Simulation summary

At the HSE06 level, an O vacancy with 2 N in place of 2 O beside it near the interface of amorphous Al2O3 on β-Ga2O3(-201) (β-Ga₂O₃, d = 1.1 Å from interface 1) (remark: one site in one model; the defect moves or rebonds away from this site; includes a wider rearrangement of the stack; not checked against measurements) shows a passivation reaction energy (negative if exothermic) exchanging atoms with N2 molecules and O2 molecules (Fermi level at mid-gap of β-Ga2O3) of 9.07 eV.
According to r2SCAN, an O vacancy with 2 N in place of 2 O beside it near the interface of amorphous SiO2 on amorphous InGaZnO4 (0.3 Å into the amorphous SiO2 from interface 1) (remark: one site in one model; a nearby site is lower; a lower state of another sort isn't counted; involves a charge at which two N have bonded as N2 or its anion; the defect moves or rebonds away from this site; includes a wider rearrangement of the stack; an unsure charge correction; not checked against measurements) has an energy of the passivating reaction with atom exchange against N₂ and O₂ molecules (negative when exothermic), Fermi level mid-gap in amorphous InGaZnO₄ of 6.30 eV.